When chlorine hopping between interstitial positions in zinc blende GaAs (F-43m, cubic) (path: the lowest for long-range travel, charge -1) is calculated with DFT-PBEsol (remark: the same calculation in r2SCAN missed its lab check), the ΔV_m (> 0 if the migration barrier rises under compression) is 3.0 Å3, the dE_m/dε for in-plane biaxial strain, (001) plane (ε > 0 in tension, min. over orientations) is -20 meV/%, the highest slope of migration energy vs. tensile biaxial strain in the (001) plane among hop orientations is -4 meV/%, the lowest (signed) strain coefficient of the migration energy among orientations, under uniaxial tension along [110] is -55 meV/% and the highest change in migration barrier per unit tensile strain over all orientations, uniaxial stress along [110] is 36 meV/%.

When vacancy-assisted diffusion of substitutional indium on zirconium sites in B1 ZrN (path: the lowest for long-range travel) is calculated with DFT-r2SCAN (remark: a rival form or path lies close; not checked against measurements), the ΔV_m (> 0 if the migration barrier rises under compression) is 8.0 Å3, the dE_m/dε for in-plane biaxial strain, (001) plane (ε > 0 in tension, min. over orientations) is -270 meV/%, the highest slope of migration energy vs. tensile biaxial strain in the (001) plane among hop orientations is -174 meV/%, the lowest (signed) strain coefficient of the migration energy among orientations, under uniaxial tension along [100] is -111 meV/% and the highest change in migration barrier per unit tensile strain over all orientations, uniaxial stress along [100] is -32 meV/%.

When vacancy-assisted diffusion of substitutional iron on scandium sites in C-type Sc2O3 (path: the lowest for long-range travel, charge -3) is calculated with DFT-HSE06 (remark: a rival form or path lies close; not checked against measurements), the ΔV_m (> 0 if the migration barrier rises under compression) is -1.5 Å3.

When vacancy-assisted diffusion of substitutional sulfur on oxygen sites in rutile GeO2 (P42/mnm, tetragonal) (path: the lowest for long-range travel within one plane, charge +2) is calculated with DFT-PBEsol (remark: a rival form or path lies close; not checked against measurements), the ΔV_m (> 0 if the migration barrier rises under compression) is 2.7 Å3, the strain derivative of the migration barrier for biaxial strain in the (001) plane (tensile positive) is -36 meV/%, the lowest (signed) strain coefficient of the migration energy among orientations, under uniaxial tension along [100] is -33 meV/% and the highest change in migration barrier per unit tensile strain over all orientations, uniaxial stress along [100] is 15 meV/%.

We ran DFT-PBEsol on hafnium hopping between interstitial positions in fluorite CaF2 (path: the lowest for long-range travel, charge +2) (remark: a rival form or path lies close; not checked against measurements) and found that its ΔV_m (> 0 if the migration barrier rises under compression) is 12.1 Å3.